DFT results

Br3CuIIn (space group P1, triclinic) / r2SCAN+rVV10 shifted to the HSE06 gap / calculated E_onset − Eg: 0.07 eV / direct absorption edge (α = 10 μm⁻¹): 3.23 eV / α_direct at λ = 589 nm: 0.00 per μm / ideal solar cell efficiency η (thickness L = 0.5 μm, direct absorption): 10.1 %
CaNb4O6 (space group P4/mmm, tetragonal) / r2SCAN (remark: metallic, and in good metals electrons carry most of the heat) / B/G: 2.04 / longitudinal sound velocity: 7.42 km/s / S-wave velocity VS: 4.04 km/s / average sound speed v_avg: 4.50 km/s / Debye temperature (ΘD): 576 K / κ_min: 1.6 W/(m K)